Computed values

## TaNb2Fe8Al (space group P3m1), point defect Cu_Fe (site 2 of 4), 1 of 24 replaced
PET-OMat-S (machine-learned potential) results
energy of substitution: 0.43 eV

## CaLaGaSi (space group Amm2)
r²SCAN results
lattice constant a: 4.094 Å
b: 4.557 Å
length of lattice vector c: 11.15 Å

## Nb2Ni (100) surface (space group I4/mcm), 12.3 Å thick layer
DFT-LDA results
remark: doubtful: it includes the strain energy of another functional's geometry
γ_surf: 2.81 J/m^2

## CuPtBiS3 (space group P212121), Se substituting for S (next to 1 Cu and 2 Pt), 1 in 24
MACE-MPA-0+D3(BJ) (machine-learned potential) results
energy of substitution: 0.42 eV

## RuPtO4 (space group P2_1/c), neutral point defect N_i, 24-atom supercell
r²SCAN results
DOS near EF (about ±0.4 eV): 0.410 states/eV per atom

## Sc2O2ClBr (space group Pmm2)
rVV10 results
remark: doubtful
electron effective mass m*: 1.75 m_e

## MgAu5Bi (space group P4/mmm), point defect Li_Au (12-fold site), 1 of 20 replaced
OFR2 results
remark: doubtful: it includes the strain energy of another functional's geometry
energy of substitution: -0.66 eV

## spinel Lu2MnSe4, point defect S_Se, 6.25% S substitution
HSE results
theoretical largest spacing between adjacent energy levels near the Fermi level: 1.769 eV
theoretical ε(lowest unoccupied) − ε(highest occupied): 1.769 eV
total spin moment ms of the cell: 20 Bohr magnetons
largest local magnetic moment (spin contribution): 4.584 Bohr magnetons

## YI3 (yttrium iodide), neutral point defect V_Y in a sheet, 32-atom supercell
HISS results
remark: doubtful
total spin moment ms of the cell: 1 Bohr magnetons

## ordered Sr0.5Ca0.5N2 (space group C2)
HSE results
bulk modulus B: 61 GPa

## WMoC2 (space group Imm2), (100) surface, 5.8 Å film
r²SCAN results
DOS near EF (about ±0.2 eV): 0.511 states/eV per atom

## Sr2TaNbO6 (space group Fm-3m)
SevenNet-l3i5 (machine-learned potential) results
VRH Poisson's ratio: 0.329
aggregate compressional wave velocity VP: 6.221 km/s
shear sound speed (polycrystalline): 3.139 km/s
Debye temperature from elastic wave velocities: 439.0 K